Computed values

P42/nmc-phase ZrO2 with 3.12% La and 3.12% Y cation substitution, compensated by vacancies on 1.56% of the O sites, zero stress, one Zr30LaYO63 special quasirandom structure (SQS)
functional: HSE06 on r²SCAN+rVV10 geometries
remark: not checked against measurements
shift of the highest occupied level from its position in the polar Pca2_1 phase, using anion alignment: -0.11 eV
CBM relative to the polar Pca21 phase's CBM, anion-aligned: 0.65 eV

monoclinic Hf0.5Zr0.5O2 (P21/c) alloyed with Ce at 9.38% of the metal sites, zero stress, one Zr15Hf14Ce3O64 special quasirandom structure (SQS)
functional: HSE06 on r²SCAN+rVV10 geometries
remark: not checked against measurements
shift of the highest occupied level from its position in the polar Pca2_1 phase, using anion alignment: -0.01 eV
CBM relative to the polar Pca21 phase's CBM, anion-aligned: 0.10 eV

monoclinic (P21/c) Hf0.75Zr0.25O2 with uncompensated vacancies on 3.12% of the O sites, stress-free, one quasi-random Hf24Zr8O62 cell
functional: HSE06 on r²SCAN+rVV10 geometries
remark: not checked against measurements
shift of the highest occupied level from its position in the polar Pca2_1 phase, using anion alignment: 0.42 eV
CBM relative to the polar Pca21 phase's CBM, anion-aligned: 0.06 eV

antipolar orthorhombic (Pbca) Hf0.5Zr0.5O2 with Al on 3.12% of the cation sites, Y on 3.12% of the cation sites and compensating vacancies on 1.56% of the O sites, stress-free, one quasi-random Hf15Zr15AlYO63 cell
functional: HSE06 on r²SCAN+rVV10 geometries
remark: not checked against measurements
shift of the highest occupied level from its position in the polar Pca2_1 phase, using anion alignment: -0.12 eV
CBM relative to the polar Pca21 phase's CBM, anion-aligned: 0.02 eV

antipolar orthorhombic (Pbca) ZrO2 with Ca on 6.25% of the cation sites and compensating vacancies on 3.12% of the O sites, stress-free, one quasi-random Zr30Ca2O62 cell
functional: HSE06 on r²SCAN+rVV10 geometries
remark: not checked against measurements; the polar phase is strongly distorted
shift of the highest occupied level from its position in the polar Pca2_1 phase, using anion alignment: -0.15 eV
CBM relative to the polar Pca21 phase's CBM, anion-aligned: -0.37 eV

P42/nmc tetragonal ZrO2 containing 12.5% lutetium and 12.5% niobium on the metal sites, zero stress, one Zr24Lu4Nb4O64 special quasirandom structure (SQS)
functional: HSE06 on r²SCAN+rVV10 geometries
remark: not checked against measurements
shift of the highest occupied level from its position in the polar Pca2_1 phase, using anion alignment: -0.10 eV
CBM relative to the polar Pca21 phase's CBM, anion-aligned: 0.11 eV

antipolar orthorhombic (Pbca) ZrO2 with Be on 3.12% of the cation sites and compensating vacancies on 1.56% of the O sites, stress-free, one quasi-random Zr31BeO63 cell
functional: HSE06 on r²SCAN+rVV10 geometries
remark: not checked against measurements
shift of the highest occupied level from its position in the polar Pca2_1 phase, using anion alignment: -0.04 eV
CBM relative to the polar Pca21 phase's CBM, anion-aligned: 0.15 eV

monoclinic (P21/c) Hf0.5Zr0.5O2 with Mn on 6.25% of the cation sites and compensating vacancies on 3.12% of the O sites, stress-free, one quasi-random Hf15Zr15Mn2O62 cell
functional: HSE06 on r²SCAN+rVV10 geometries
remark: not checked against measurements
shift of the highest occupied level from its position in the polar Pca2_1 phase, using anion alignment: -0.05 eV
CBM relative to the polar Pca21 phase's CBM, anion-aligned: 0.18 eV

non-polar orthorhombic (Pbcn) HfO2 with Al on 6.25% of the cation sites and Nb on 6.25% of the cation sites, stress-free, one quasi-random Hf28Al2Nb2O64 cell
functional: HSE06 on r²SCAN+rVV10 geometries
remark: not checked against measurements
shift of the highest occupied level from its position in the polar Pca2_1 phase, using anion alignment: -0.27 eV
CBM relative to the polar Pca21 phase's CBM, anion-aligned: 0.06 eV

vacancy-compensated Zn-doped ZrO2 in the antipolar Pbca structure, 6.25% Zn on cation sites, 3.12% V_O on O sites, zero stress, one Zr30Zn2O62 special quasirandom structure (SQS)
functional: HSE06 on r²SCAN+rVV10 geometries
remark: not checked against measurements
shift of the highest occupied level from its position in the polar Pca2_1 phase, using anion alignment: -0.05 eV
CBM relative to the polar Pca21 phase's CBM, anion-aligned: -0.08 eV

tetragonal (P42/nmc) HfO2 with Sc on 6.25% of the cation sites, compensating vacancies on 1.56% of the O sites and uncompensated vacancies on 1.56% of the O sites, stress-free, one quasi-random Hf30Sc2O62 cell
functional: HSE06 on r²SCAN+rVV10 geometries
remark: not checked against measurements; the tetragonal cell is distorted, and is tetragonal only on average
shift of the highest occupied level from its position in the polar Pca2_1 phase, using anion alignment: 0.78 eV
CBM relative to the polar Pca21 phase's CBM, anion-aligned: 0.61 eV

vacancy-compensated Er-doped Hf0.5Zr0.5O2 in the antipolar Pbca structure, 18.8% Er on cation sites, 4.69% V_O on O sites, zero stress, one Hf13Zr13Er6O61 special quasirandom structure (SQS)
functional: HSE06 on r²SCAN+rVV10 geometries
remark: not checked against measurements; the polar phase is strongly distorted; a more distorted form of the stress-free polar phase is lower; the antipolar phase is strongly distorted; a more distorted form of the stress-free antipolar phase is lower; 4f levels left out
shift of the highest occupied level from its position in the polar Pca2_1 phase, using anion alignment: 0.09 eV
CBM relative to the polar Pca21 phase's CBM, anion-aligned: 0.09 eV

monoclinic (P21/c) ZrO2 with Sm on 18.8% of the cation sites and compensating vacancies on 4.69% of the O sites, stress-free, one quasi-random Zr26Sm6O61 cell
functional: HSE06 on r²SCAN+rVV10 geometries
remark: not checked against measurements; the polar phase is strongly distorted; 4f levels left out
shift of the highest occupied level from its position in the polar Pca2_1 phase, using anion alignment: -0.09 eV
CBM relative to the polar Pca21 phase's CBM, anion-aligned: 0.04 eV

vacancy-compensated Zn-doped Hf0.5Zr0.5O2 in the antipolar Pbca structure, 9.38% Zn on cation sites, 4.69% V_O on O sites, zero stress, one Zr15Hf14Zn3O61 special quasirandom structure (SQS)
functional: HSE06 on r²SCAN+rVV10 geometries
remark: not checked against measurements
shift of the highest occupied level from its position in the polar Pca2_1 phase, using anion alignment: 0.04 eV
CBM relative to the polar Pca21 phase's CBM, anion-aligned: 0.19 eV

tetragonal (P42/nmc) HfO2 with Dy on 12.5% of the cation sites and compensating vacancies on 3.12% of the O sites, stress-free, one quasi-random Hf28Dy4O62 cell
functional: HSE06 on r²SCAN+rVV10 geometries
remark: not checked against measurements; the tetragonal cell is distorted, and is tetragonal only on average; 4f levels left out
shift of the highest occupied level from its position in the polar Pca2_1 phase, using anion alignment: 0.02 eV
CBM relative to the polar Pca21 phase's CBM, anion-aligned: 0.62 eV

Lu/Ta co-substituted Hf0.5Zr0.5O2 (monoclinic, P21/c) with cation fractions of 3.12% and 3.12%, respectively, zero stress, one Hf15Zr15LuTaO64 special quasirandom structure (SQS)
functional: HSE06 on r²SCAN+rVV10 geometries
remark: not checked against measurements
shift of the highest occupied level from its position in the polar Pca2_1 phase, using anion alignment: 0.02 eV
CBM relative to the polar Pca21 phase's CBM, anion-aligned: -0.11 eV